Simulation summary

crystal; symmetry; functional; unscreened free-electron (Drude) plasma energy [eV]; minimum principal-axis bare plasma energy ħω_p,min [eV]; position of the lowest plasmon resonance [eV]; −ε′/ε″ (633 nm); solar absorptance at zero transmittance [%]; T_vis of a 10 nm film [%]
VRh6Ir; P4/mmm; r2SCAN meta-GGA; 6.11; 5.97; 9.34; 0.57; 22; 7